Computed values

Ti substituting for Ni at the coincidence interface of Si-terminated NiSi2(111) with O-terminated α-quartz SiO2(0001), areal solute density 1/0.88 nm⁻², commensurate 7:4 surface cells, θ = 19.1°, ε(SiO2) = 2.4%, 2.4% by DFT (PBEsol) (remark: not checked against measurements; an idealized interface, with no sites tried inside the SiO2; the partner has distorted; the two sides sheared, so it depends on the coverage) → segregation energy from its most stable form, off the lattice sites beside an empty Ni site, in bulk NiSi2 (negative if bound) (most stable site) -1.60 eV